RPBE ΔSCF on r²SCAN+rVV10 geometries run on Al(111) (clean surface), Zr atom (bonded to 4 Cl, and to 4 Al of the surface) of intact adsorbed ZrCl4, surface coverage 0.91 nm⁻² (remark: its lab check passed, but had no case like this; its calibration, in a metal, may not carry over; less sure for a transition metal in a compound) finished: core-level Zr 3d5/2 binding energy (from the Fermi level, calibrated to one measured line) = 180.23 eV
RPBE ΔSCF on r²SCAN+rVV10 geometries run on gaseous tetrakis(dimethylamido)zirconium (Zr(NMe2)4), Zr atom (bonded to 4 N), in the isolated-molecule limit (remark: its lab check passed, but lacked some of these elements; its calibration, in a metal, may not carry over; less sure for a transition metal in a compound) finished: core-level Zr 3d5/2 binding energy (from the vacuum level, calibrated to one measured line) = 185.03 eV
PBEsol ΔSCF on r²SCAN+rVV10 geometries run on β-Si3N4(0001) termination carrying 6.0 NH2 + 6.0 NH per nm², Zr atom (in C9H17N2Zr; bonded to 2 N and 5 C, and to N of the surface) of the adsorbed product of the step N-H* + ZrCp(NMe2)3 → N-Zr(C5H5)(NMe2)2* + HNMe2, surface coverage 0.67 nm⁻² (remark: its lab check passed, but had no case like this; its calibration, in a metal, may not carry over; the product may have lower forms; less sure for a transition metal in a compound) finished: core-level Zr 3d5/2 binding energy (from the vacuum level of the adsorbate-free surface, calibrated to one measured line) = 184.36 eV
PBEsol ΔSCF on r²SCAN+rVV10 geometries run on hydroxylated (-111) face of monoclinic-phase ZrO2 bearing 4.5 bridging OH groups per square nanometer, surface Zr atom (bonded to 6 O, and to Br of the adsorbate; 1.7 Å below the adsorbate-free surface's top heavy atom) beside reacted HBr (split into Br (on Zr) and H (on O)), surface coverage 0.75 nm⁻² (remark: its lab check passed, but had no case like this; its calibration, in a metal, may not carry over; other products may be lower; less sure for a transition metal in a compound) finished: core-level Zr 3d5/2 binding energy (from the vacuum level of the adsorbate-free surface, calibrated to one measured line) = 185.87 eV
r²SCAN ΔSCF on r²SCAN+rVV10 geometries run on α-cristobalite SiO2 (101) with silanol number α_OH = 4.9 nm⁻² (single silanols), Zr atom (in C4H13N2OZr; bonded to 2 N and O, and to 2 O of the surface) of the adsorbed product of the step O-Zr(NMe2)3* + H2O → O-Zr(NMe2)2(OH)* + HNMe2 (earlier: Zr(NMe2)4 binds at O-H and loses NMe2 as HNMe2), surface coverage 0.61 nm⁻² (remark: its lab check passed, but had no case like this; its calibration, in a metal, may not carry over; the product may have lower forms; less sure for a transition metal in a compound) finished: core-level Zr 3d5/2 binding energy (from the vacuum level of the adsorbate-free surface, calibrated to one measured line) = 187.04 eV
r²SCAN ΔSCF on r²SCAN+rVV10 geometries run on gaseous dichlorobis(cyclopentadienyl)zirconium (ZrCp2Cl2), Zr atom (bonded to 2 Cl and 10 C), isolated molecule (remark: its lab check passed, but lacked some of these elements; its calibration, in a metal, may not carry over; less sure for a transition metal in a compound) finished: core-level Zr 3d5/2 binding energy (from the vacuum level, calibrated to one measured line) = 187.14 eV
PBEsol ΔSCF on r²SCAN+rVV10 geometries run on amorphous InGaZnO4 with 6.9 OH per nm², Zr atom (in C6H17N2OZr; bonded to 2 N and O, and to 2 O of the surface) of the adsorbed product of the step O-Zr(NEtMe)3* + H2O → O-Zr(NEtMe)2(OH)* + HNEtMe (earlier: Zr(NEtMe)4 binds at O-H and loses NEtMe as HNEtMe), coverage 0.86 per nm² (remark: its lab check passed, but had no case like this; one small patch, and a learned potential made the glass; the surface is metastable, as it has a lower form; its calibration, in a metal, may not carry over; the product may have lower forms; less sure for a transition metal in a compound) finished: core-level Zr 3d5/2 binding energy (from the vacuum level of the adsorbate-free surface, calibrated to one measured line) = 185.43 eV
PBEsol ΔSCF on r²SCAN+rVV10 geometries run on Ru(0001) (clean surface), Zr atom (bonded to 3 N and 5 C) of intact adsorbed ZrCp(NMe2)3, surface coverage 0.99 nm⁻² (remark: its lab check passed, but had no case like this; its calibration, in a metal, may not carry over; less sure for a transition metal in a compound) finished: core-level Zr 3d5/2 binding energy (from the Fermi level, calibrated to one measured line) = 180.26 eV
r²SCAN ΔSCF on r²SCAN+rVV10 geometries run on bare TiN(100), Zr atom (bonded to 4 N, and to N of the surface) of intact adsorbed Zr(NMe2)4, coverage 0.86 per nm² (remark: its lab check passed, but had no case like this; its calibration, in a metal, may not carry over; less sure for a transition metal in a compound) finished: core-level Zr 3d5/2 binding energy (from the Fermi level, calibrated to one measured line) = 180.46 eV
RPBE ΔSCF on r²SCAN+rVV10 geometries run on Rh(111) (clean surface), Zr atom (bonded to 4 Cl, and to 4 Rh of the surface) of intact adsorbed ZrCl4, surface coverage 1.01 nm⁻² (remark: its lab check passed, but had no case like this; its calibration, in a metal, may not carry over; less sure for a transition metal in a compound) finished: core-level Zr 3d5/2 binding energy (from the Fermi level, calibrated to one measured line) = 180.18 eV
RPBE ΔSCF on r²SCAN+rVV10 geometries run on gaseous zirconium tetrabromide (ZrBr4), Zr atom (bonded to 4 Br), isolated molecule (remark: its lab check passed, but lacked some of these elements; its calibration, in a metal, may not carry over; less sure for a transition metal in a compound) finished: core-level Zr 3d5/2 binding energy (from the vacuum level, calibrated to one measured line) = 188.39 eV
PBEsol ΔSCF on r²SCAN+rVV10 geometries run on Ir(111) (clean surface), Zr atom (in C9H17N2Zr; bonded to 2 N and 5 C, and to 3 Ir of the surface) of reacted ZrCp(NMe2)3 (split into C9H17N2Zr (on Ir) and C2H6N (on Ir)), surface coverage 0.98 nm⁻² (remark: its lab check passed, but had no case like this; its calibration, in a metal, may not carry over; other products may be lower; less sure for a transition metal in a compound) finished: core-level Zr 3d5/2 binding energy (from the Fermi level, calibrated to one measured line) = 179.90 eV